According to PBEsol ΔSCF on r2SCAN+rVV10 geometries, a C atom (in CH3In; bonded to 3 H and In) of reacted InMe3 (split into CH3ClIn (with Cl from the slab, on Si) and C2H6 (with no bond to the surface)) on dimerized (100) surface of Si0.5Ge0.5 with (2×1) periodicity and one chlorine atom adsorbed on each dimer atom (θ = 0.82 nm⁻²) (remark: not checked against measurements; one random arrangement of the alloy; other products may be lower) has a C 1s core-level shift relative to C bonded to 3 H and In in gas-phase InMe3 of -0.63 eV.

According to r2SCAN-D4//ωB97X-D3(BJ), the product complex of the gas-phase ligand exchange Cu(acac)2 + Al(CH3)3 → Cu(acac)(CH3) + Al(acac)(CH3)2 (doublet; acac: acetylacetonate) (remark: not checked against measurements) has an enthalpy minus the summed enthalpies of the isolated reactants, all at 298 K of -141.4 kJ/mol.

At the transition-state theory on RPBE//r2SCAN+rVV10 level, the etch step (*Ge)2(*GeH)Ge(OH) + HF(g) → (*Ge)2GeF(OH) + *GeH2 (HF breaking the Ge-Ge dimer bond) on Ge(100)-(2×1) surface with one OH and one H per dimer (all OH on the same side of the dimer row) (at the Ge initially bonded to O at 1.80 Å and to Ge at 2.44, 2.45 and 2.51 Å, breaking its 2.51 Å bond, 1.28 nm² cell) (remark: r2SCAN+rVV10 missed its lab check on barriers) shows a decadic logarithm of the barrier-crossing frequency per vacant site in s⁻¹ from the gas at 1 Torr and 250 °C of -8.1, a decadic logarithm of the barrier-crossing frequency per vacant site in s⁻¹ from the gas at 1 Torr and 600 °C of -3.4, a log10 of the elementary-step rate constant in s⁻¹ from the adsorbed state at T = 25 °C of -13.9, a log10 of the elementary-step rate constant in s⁻¹ from the adsorbed state at T = 250 °C of -2.1 and a log10 of the elementary-step rate constant in s⁻¹ from the adsorbed state at T = 600 °C of 4.2.

At the rev-vdW-DF2 level, CHC(O)CCHCO(ads) → CHC(O)CCHC(ads) + O(ads) on the Ir(100) surface (remark: not checked against measurements) shows a ΔrE for separately adsorbed species of 0.08 eV.

At the HSE06+D3(BJ)//r2SCAN+rVV10 level, an adsorbed 4-atom Mo cluster on hydroxylated monoclinic-phase HfO2(-111) carrying 2.3 terminal and 2.3 bridging OH per nm² (lowest-energy structure found, unreacted with the surface) (remark: the same calculation in r2SCAN+rVV10 missed its lab check; the intact adatom is only metastable; rests on an intact structure that is metastable against reacting with the surface) shows a −E_form per atom of the adsorbed cluster, relative to isolated adatoms (positive = stable) of 1.73 eV.

At the DD-r2SCAN level, a vacant W site (Va_W) in tungstenite (WS2) (P63/mmc, #194) (spin-polarized, total moment 0 μB at charge state 0 and 1 μB at charge state -1) shows a trap level Et − Ev (0/-1) of 0.26 eV and a trap depth Ec − Et (0/-1) of 1.25 eV.

According to PBE0-D3(BJ)/SMD//B3LYP-D4, aqueous silicon–hydrogen bond oxidation in the SiH(GeH3)(OH)–H cluster model of SiGe with HO2⁻ as the oxidizing agent (stepwise oxidative pathway, 1 M etchant, 3 added explicit waters) (remark: this method missed its lab check; the change with temperature is unreliable) has a log10(k_Eyring/s⁻¹) per bond at 80 °C with 1 mol/L etchant of 4.8.

At the HSE06 level, a B–Ge defect pair (B_Si–Ge_Si) in beta-Si3N4 (charge 0, spin 1/2, about Cs symmetry, nucleus: N with 3 Si at 1.74 to 1.75 Å, 2.81 Å from the atom with the most spin, mean of 2 alike) shows a PAW-sphere p spin population of the atom of 0.059 electrons.

At the HSE06-D3//r2SCAN+rVV10 level, N adatom on clean m-WO3(001) (θ = 0.92 nm⁻²) (remark: not checked against measurements; at best metastable, as a reacted form is lower in r2SCAN+rVV10) shows an E_ads (negative for stable adsorption) of -1.70 eV and an E_ads (vs. ½ N2) of 3.21 eV.

According to HSE06 on r2SCAN geometries, an O atom (bonded to 3 In and 1 Ga at 1.88 to 2.63 Å) in non-crystalline In–Ga–Zn oxide with [In]:[Ga]:[Zn] = 4:1:1 (quenched sample no. 5, free of defects) (remark: such values missed their lab check; a learned potential made the glass) has a C_Q(¹⁷O) of 4.62 MHz.

According to r²SCAN, an O atom (bonded to 4 In; 3.88 Å from the defect) at an O vacancy with one H 2.1 Å away (charge -1; as H on metal; the missing O was bonded to 3 In; the metals nearest to the vacant site are In at 1.6 Å, In at 1.8 Å, In at 2.1 Å, In at 3.6 Å and In at 3.8 Å) in amorphous In2O3 (remark: not checked against measurements; a learned potential made the glass; it may ionize in a larger cell; metals trap two of the electrons, and in HSE06 such forms are almost never as stable as charge +1; without the cell's charged background, about 0.2 eV higher per unit of positive charge; with the core hole its sign may differ) has an initial-state chemical shift of the O 1s binding energy from its mean in the defect-free film of 0.02 eV and a defect-induced initial-state shift in the O 1s binding energy of the same atom of -0.01 eV.

According to PBEsol on rescaled r2SCAN geometries, iodine trapped by the oxygen vacancy in IrO2 (P42/mnm, #136) (I with 4 Ir and 6 O neighbors, including O vacancy formation, chemical potentials from gaseous I2 for I and the pure element for O) (remark: not checked against measurements) has an energy of solution ΔE_sol (ZPE not included) of 7.13 eV and an energy of solution corrected for zero-point vibrations using r2SCAN frequencies of 7.16 eV.

According to r2SCAN+rVV10, Zn/W co-doped orthorhombic Pbcn Hf0.5Zr0.5O2 with 6.25% Zn and 6.25% W on the cation sites (unstressed, disorder represented by a single Hf14Zr14Zn2W2O64 quasirandom cell) (remark: not checked against measurements) has a calculated E_gap (counting any defect levels) of 2.92 eV.

At the RPBE//rev-vdW-DF2 level, the reaction Rh(acac)(cod)* → Rh(cyclo[CCH2CH2CHCHCH2CH2CH])(acac)* + H* on Rh(211) precovered with 5.6 CH3 per nm² (1.78 nm² cell, acac: acetylacetonate, cod: 1,5-cyclooctadiene) (remark: the reactant is unbound in this method, so this means little) shows an activation barrier relative to the adsorbed reactant of 0.11 eV.

At the HSE06 on r2SCAN geometries level, an O atom (of a hydroxyl; neighbours Zn at 1.99 Å (which has 4 O), Zn at 2.14 Å (5 O), In at 2.26 Å (5 O); H at 0.989 Å; 0.99 Å from the defect) at interstitial H (charge -1; as a hydroxyl; nearest metals Zn at 2.5 Å, Zn at 2.6 Å, Zn at 2.6 Å, Zn at 2.6 Å and In at 2.7 Å) in non-crystalline In–Ga–Zn oxide with [In]:[Ga]:[Zn] = 1:1:2 (remark: such values missed their lab check; a learned potential made the glass; it may ionize in a larger cell; metals trap two of the electrons, and in HSE06 such forms are almost never as stable as charge +1; includes a lasting rearrangement of the glass) shows a C_Q(¹⁷O) of -4.34 MHz and an electric-field-gradient (EFG) asymmetry η of 0.68.

At the RPBE + a Boltzmann size-effect model level, Ag2Ca (Imma, #74) (orientation-averaged, single crystal, diffuse surface scattering (p = 0)) (remark: not checked against measurements; its bulk resistivity comes from a calculation that missed its lab check) shows a square-wire resistivity at 295 K and 5 nm linewidth of 41.5 μΩ-cm, a square-wire resistivity at 295 K and 10 nm linewidth of 25.0 μΩ-cm, a square-wire resistivity at 295 K and 20 nm linewidth of 16.6 μΩ-cm and a square-wire resistivity at 295 K and 50 nm linewidth of 11.5 μΩ-cm.